Calculations on Nb2Pd2GeSi (space group Pmc21) with hybrid DFT (HSE06) yield a calculated bandgap of 0.00 eV.

With DFT-PBEsol, we obtain for cubic LuAg7O12 (space group Im-3) a calculated bandgap of 0.00 eV.

Calculations on GaScO3 (space group R3m) with DFT-PBEsol yield a calculated bandgap of 2.06 eV.

With GW (G0W0@LDA), we obtain for cubic CuAlF4 (space group P-43m) a calculated bandgap of 4.12 eV.